DFT results

tetragonal TiCuAl$_2$ (P4/mmm); r²SCAN; elastic stiffness c13 101.5 GPa; elastic stiffness c33 176.5 GPa; elastic stiffness c44 119.1 GPa; Poisson's ratio (Hill) 0.250; polycrystalline longitudinal sound velocity 7.009 km s⁻¹; aggregate shear-wave velocity V$_S$ 4.048 km s⁻¹
hexagonal SrIn (P6$_3$/mmc); r²SCAN (remark: doubtful); DOS near E$_F$ (about ±0.2 eV) 0.521 states/eV per atom